Formula  Space group  Method  Softest optical mode frequency at q = 0 (negative if unstable) [1/cm]
W-Al-Bi compound WAlBi  I4mm  PET-MAD-S 1.6 (machine-learned potential)  117.4
PtNiGeSi  P21/m  PBE  84.87
In2CTe  R3m  PET-OMAD-S+D3(BJ) (machine-learned potential)  51.92
Sb2SSeTe  P21/m  PBEsol  49.14
HfTiCSi  Pmc21  PET-MAD-S 1.6 (machine-learned potential)  129.0
HfWN2  P-6m2  SevenNet-l3i5 (machine-learned potential)  93.39
tungsten molybdenum silicide (W2MoSi6)  C2/m  PET-MAD-S 1.6 (machine-learned potential)  128.7
hafnium titanium silicide (HfTiSi4)  F222  PET-OMat-S (machine-learned potential)  152.4
titanium tin sulfide (TiSnS4)  Imma  PBEsol  -152.9
hafnium titanium carbide (Hf3TiC4)  P4/mmm  PET-MAD-S 1.6 (machine-learned potential)  102.0
In6Se5S  Cm  PET-OMat-S+D3(BJ) (machine-learned potential)  34.39
In-Au-Ni-Sn compound InAuNiSn  P3m1  MACE-MPA-0 (machine-learned potential)  82.59
Co-Pd-Ni compound CoPdNi  P3m1  PBE  89.05
Bi3SbSeTe5  Cm  PET-OMAD-S (machine-learned potential)  28.23
In2Ga3As5  C2  PBEsol  67.56
Ti2N2ClBr  R3m  PET-OMat-S+D3(BJ) (machine-learned potential)  91.55